Calculated properties

MgHg2Te3 (Imm2)
functional: DFT-r2SCAN
crystallographic density D_x: 6.43 g/cm3
E_hull (compound itself excluded from the hull): 12 meV atom⁻¹
cohesion energy: 2.05 eV atom⁻¹

Co2AlSi (Fm-3m)
functional: DFT-r2SCAN
crystallographic density D_x: 6.65 g/cm3
E_hull (compound itself excluded from the hull): -3 meV atom⁻¹
cohesion energy: 4.95 eV atom⁻¹
density of states at the Fermi level: 0.25 per eV per atom

V2FeB2 (P4/mbm)
functional: DFT-r2SCAN
crystallographic density D_x: 6.35 g/cm3
E_hull (compound itself excluded from the hull): 51 meV atom⁻¹
cohesion energy: 5.96 eV atom⁻¹
density of states at the Fermi level: 0.40 per eV per atom

La6IrO12 (R-3)
functional: DFT-r2SCAN
crystallographic density D_x: 6.64 g/cm3
E_hull (compound itself excluded from the hull): -12 meV atom⁻¹
cohesion energy: 6.54 eV atom⁻¹

Ta2B2C (R-3m)
functional: DFT-r2SCAN
crystallographic density D_x: 13.26 g/cm3
E_hull (compound itself excluded from the hull): 45 meV atom⁻¹
cohesion energy: 7.87 eV atom⁻¹
density of states at the Fermi level: 0.28 per eV per atom

KNaLiAs (Pmn21)
functional: DFT-r2SCAN
crystallographic density D_x: 2.24 g/cm3
E_hull (compound itself excluded from the hull): 56 meV atom⁻¹
cohesion energy: 2.16 eV atom⁻¹

SrY2Te3 (P63/mmc)
functional: DFT-r2SCAN
crystallographic density D_x: 5.65 g/cm3
E_hull (compound itself excluded from the hull): 58 meV atom⁻¹
cohesion energy: 4.47 eV atom⁻¹
density of states at the Fermi level: 0.49 per eV per atom

ScHfTe3 (Imm2)
functional: DFT-r2SCAN
crystallographic density D_x: 6.95 g/cm3
E_hull (compound itself excluded from the hull): 84 meV atom⁻¹
cohesion energy: 4.54 eV atom⁻¹
density of states at the Fermi level: 0.43 per eV per atom

InP8N14 (Imm2)
functional: DFT-HSE06
crystallographic density D_x: 3.14 g/cm3
E_hull (compound itself excluded from the hull): -1 meV atom⁻¹

MgWO4 (P-1)
functional: DFT-r2SCAN
crystallographic density D_x: 4.52 g/cm3
E_hull (compound itself excluded from the hull): 64 meV atom⁻¹
cohesion energy: 6.10 eV atom⁻¹
measured: MgWO4 (monoclinic, P2/c): density = 6.8 g/cm³

MnRhBi3 (Cmmm)
functional: r²SCAN+rVV10
crystallographic density D_x: 10.39 g/cm3
E_hull (compound itself excluded from the hull): 23 meV atom⁻¹
cohesion energy: 3.53 eV atom⁻¹
density of states at the Fermi level: 0.38 per eV per atom

LiPd2Be15 (P3m1)
functional: DFT-r2SCAN
crystallographic density D_x: 3.67 g/cm3
E_hull (compound itself excluded from the hull): 14 meV atom⁻¹
cohesion energy: 3.91 eV atom⁻¹
density of states at the Fermi level: 0.11 per eV per atom

CaPd2Cd (I4/mmm)
functional: DFT-r2SCAN
crystallographic density D_x: 8.11 g/cm3
E_hull (compound itself excluded from the hull): 38 meV atom⁻¹
cohesion energy: 3.42 eV atom⁻¹
density of states at the Fermi level: 0.28 per eV per atom

Zr4CN3 (P63/mmc)
functional: DFT-r2SCAN
crystallographic density D_x: 7.07 g/cm3
E_hull (compound itself excluded from the hull): 118 meV atom⁻¹
cohesion energy: 7.22 eV atom⁻¹
density of states at the Fermi level: 0.29 per eV per atom

SbN (R3m)
functional: DFT-r2SCAN
crystallographic density D_x: 5.75 g/cm3
cohesion energy: 3.02 eV atom⁻¹

TiGeAs (P4/nmm)
functional: DFT-PBEsol
crystallographic density D_x: 6.69 g/cm3
E_hull (compound itself excluded from the hull): 32 meV atom⁻¹
density of states at the Fermi level: 0.37 per eV per atom

Li3Mn5Te8 (P-4m2)
functional: DFT-r2SCAN
crystallographic density D_x: 4.45 g/cm3
E_hull (compound itself excluded from the hull): 109 meV atom⁻¹
cohesion energy: 3.05 eV atom⁻¹
density of states at the Fermi level: 0.38 per eV per atom

AgZn2InSe4 (I-4)
functional: DFT-r2SCAN
crystallographic density D_x: 5.52 g/cm3
cohesion energy: 2.97 eV atom⁻¹

NbSi2AsP3 (R3m)
functional: r²SCAN+rVV10
crystallographic density D_x: 3.76 g/cm3
E_hull (compound itself excluded from the hull): 71 meV atom⁻¹
cohesion energy: 4.66 eV atom⁻¹
density of states at the Fermi level: 0.28 per eV per atom

HfVF6 (Fm-3m)
functional: DFT-r2SCAN
crystallographic density D_x: 4.26 g/cm3
E_hull (compound itself excluded from the hull): -2 meV atom⁻¹
cohesion energy: 5.73 eV atom⁻¹

InGaTe2 (P63mc)
functional: DFT-r2SCAN
crystallographic density D_x: 5.28 g/cm3

MoO2F (P63/m)
functional: r²SCAN+U
crystallographic density D_x: 3.88 g/cm3
E_hull (compound itself excluded from the hull): 22 meV atom⁻¹

TlCuCdTe2 (Pnma)
functional: DFT-r2SCAN
crystallographic density D_x: 7.46 g/cm3
E_hull (compound itself excluded from the hull): 52 meV atom⁻¹
cohesion energy: 2.63 eV atom⁻¹

Ba2Nd7P6 (R-3m)
functional: r²SCAN+rVV10
crystallographic density D_x: 5.25 g/cm3
E_hull (compound itself excluded from the hull): 26 meV atom⁻¹
density of states at the Fermi level: 0.42 per eV per atom